otherwise clean Si(001)-2×1, reaction SiCl3* → SiCl2* + Cl* (decomposition of an adsorbed fragment; the group's Cl moves to a surface Si atom that is two bonds from its site, and its Si atom bonds to a surface Si atom that is two bonds from its site) at the two atoms of one dimer (Si-SiCl3 and Si-Cl), 2.36 nm² cell / r²SCAN+rVV10 / ZPVE correction to the activation barrier: -0.02 eV
α-cristobalite SiO₂(101) with 4.9 Q3 silanols (single Si-OH) per nm², reaction O-Hf(MeCp)2(OMe)* → O-HfH(MeCp)2* + H2C=O (β-hydride elimination; following O-H* + Hf(MeCp)2Me(OMe) → O-Hf(MeCp)2(OMe)* + CH4; the grafted Hf is bonded to one O of the surface), lateral cell area of 1.63 nm² / r²SCAN+rVV10 / ZPVE correction to the activation barrier: -0.16 eV / zero-point energy correction to the reaction energy to the separated products: -0.24 eV
Si₀.₅Ge₀.₅(100)-(2×1), with one F on each dimer atom, etch step (*Ge)2(*SiF)GeF + F(g) → (*Ge)2GeF2 + *SiF• (F• breaking the Ge-Si dimer bond, from the Ge side), A = 1.22 nm² per surface cell / r²SCAN+rVV10 (remark: its electronic state is in doubt; one random arrangement of the alloy) / ZPE correction to E_a, referenced to the start of the path: -0.02 eV / ΔZPE of the transition state relative to the separated reactants: 0.03 eV